## Mo(110)-(2×1) with 0.5 ML of O in threefold hollow sites, surface Mo atom (bonded to O and 10 Mo, and to C of the adsorbate; 1.1 Å below the adsorbate-free surface's top heavy atom; one of 2 alike) beside reacted HfCp2Me2 (split into C11H13Hf (on O) and CH3 (on Mo)), adsorbed at a surface density of 0.89 × 10¹⁴ per cm²
RPBE ΔSCF on r2SCAN+rVV10 geometries results
remark: its lab check passed, but had no case like this; other products may be lower
core-level Mo 3d5/2 binding energy (from the Fermi level, calibrated to one measured line): 228.09 eV
core-level Mo 3d5/2 binding-energy shift (relative to the substrate's own line): 0.20 eV